Calculated properties

When tetragonal Nd10OSe14 in I41/acd is calculated with DFT (PBE), the formation energy is -1.99 eV per atom.